Simulation summary

formula  space group  system  theory  remark  result  observed
KNa2BN2 (101)  I4/mmm  different surface termination  r2SCAN+rVV10  may be polar  surface energy γ 0.85 J/m2  -
NV⁻ in diamond with cap Ge and back Ge at (+2, +2, +2)% strain  -  -  Ours   (r2SCAN)  -  zero-phonon line energy 1.426 eV; electron–phonon coupling strength (Huang–Rhys factor S) 2.17; Stark-shift dipole moment in the z direction 1.92 D  -
Tl2O  R-3m  -  r2SCAN+rVV10  -  volume 22.6 A^3/atom  -
Pt3Sn overlayer on Ru(0001) (+1% strain, 150 °C)  -  -  RPBE harmonic vibrations  -  metal–CO stretching frequency for on-top CO 438 cm^-1; ν(C–O) of atop CO 2054 cm^-1  -
Th  Fm-3m  (331) surface  DFT (PBE)  -  work function Φ 3.13 eV  Th (Fm-3m): work function = 3.38 eV (Richardson value, thermionic emission)
ordered Na0.25Li0.75H  Cmmm  -  r2SCAN meta-GGA  -  net spin moment 0.00 μB/atom  -
YScO3  Pnma  -  r2SCAN meta-GGA  -  computed minimum direct energy gap 5.07 eV  -
KHf3Pd5  P4/nmm  -  r2SCAN+rVV10  -  heat of formation -0.63 eV/atom  -